We ran r2SCAN+D3(BJ) on the point defect Mo_Hf (3-fold site) in Hf3C2Si (space group P63/mmc) (substitution level 1/18) and found that its ΔE_sub is 1.6 eV.

When the point defect Mo_Fe in LiLa2FeO6 (space group R-3) (substitution level 1/4) is calculated with PBEsol (remark: not the ground state), the ΔE_sub is -3.4 eV.

We ran HSE06 on the point defect Sb_Y in hexagonal YSi2 (substitution level 1/8) (remark: doubtful) and found that its ΔE_sub is 4.5 eV.

We ran r2SCAN+rVV10 on the point defect Cr_Pb (6-fold site) in tetragonal Pb3O4 (substitution level 1/12) and found that its ΔE_sub is -2.9 eV.

When Cr substituting for Ge (site 1 of 2) in Ge (space group P43212) (1 in 48) is calculated with PBEsol, the ΔE_sub is 2.3 eV.

When In substituting for Mn (site 2 of 2) in MnSb2Te4 (space group P-1) (1 in 4) is calculated with GAM (remark: not the ground state; doubtful: it includes the strain energy of another functional's geometry), the ΔE_sub is 0.4 eV.

We ran SevenNet-l3i5 (machine-learned potential) on the point defect Ag_Rh (9-fold site) in Rh2Al5 (space group P63/mmc) (substitution level 1/8) and found that its ΔE_sub is 2.8 eV.

We ran r2SCAN+rVV10 on the point defect Pd_B in cubic BAs (substitution level 1/27) (remark: doubtful: it includes the strain energy of another functional's geometry) and found that its ΔE_sub is 2.6 eV.

We ran SevenNet-0 (machine-learned potential) on the point defect S_O in monteponite (CdO) (substitution level 1/16) and found that its ΔE_sub is 1.6 eV.

When the point defect Ba_Ca in β-CaB2H8 (space group P42/m) (substitution level 1/4) is calculated with PET-MAD-S 1.6 (machine-learned potential), the ΔE_sub is -0.4 eV.

When Pb substituting for Al in Cu9GaAl2 (space group P4/mmm) (1 in 8) is calculated with PBEsol, the ΔE_sub is 2.2 eV.

We ran vdW-DF3-opt2 on the point defect Y_La (site 4 of 4) in Ba3La4O9 (space group R3) (substitution level 1/8) (remark: doubtful: it includes the strain energy of another functional's geometry) and found that its ΔE_sub is -0.9 eV.